Sn<sub>2</sub>Hg<sub>4</sub>Se<sub>5</sub>Te (P3m1, No. 156) / GGA-PBEsol / volume: 30.2 Å³ per atom
copper mercury aluminum telluride CuHg<sub>2</sub>AlTe<sub>4</sub> (I-4, No. 82) / r2SCAN+D3(BJ)-ATM / volume: 30.7 Å³ per atom
PdGaAl (F-43m) / GGA-PBEsol / volume: 17.0 Å³ per atom
Y<sub>2</sub>PSb (P4/mmm, No. 123) / LDA+U / volume: 24.8 Å³ per atom
HfTiSe<sub>2</sub>Te<sub>2</sub> (P-3m1, No. 164) / BEEF-vdW / volume: 27.3 Å³ per atom
AlB<sub>3</sub>N<sub>4</sub> (P-4m2, No. 115), +1.2% biaxial strain parallel to (001) / GGA-PBEsol / volume: 7.0 Å³ per atom
Mg<sub>2</sub>Cd<sub>4</sub>S<sub>3</sub>Se<sub>3</sub> (P3m1, No. 156), pressure: 3 GPa / r²SCAN / volume: 24.9 Å³ per atom
L12 Mn<sub>3</sub>Ge, -1% biaxial strain parallel to (001) / r²SCAN / volume: 13.4 Å³ per atom